Simulation summary

Compound, System, Method, Remark, Binding energy Eb of the hafnium 4f7/2 level with respect to the vacuum level of the surface without adsorbates (calibrated to one measured line) [eV]
"HfO₂(-111) (monoclinic, fluorinated, F coverage 18.3 nm⁻²)", "Hf atom (bonded to 3 N and 5 C, and to F of the surface) of intact adsorbed HfCp(NMe2)3, 0.76 nm⁻² coverage", PBEsol ΔSCF on r2SCAN+rVV10 geometries, "its lab check passed, but had no case like this; the surface is metastable, as it has a lower form; its calibration, in a metal, may not carry over; a bond of the surface opens; less sure for a transition metal in a compound", 22.16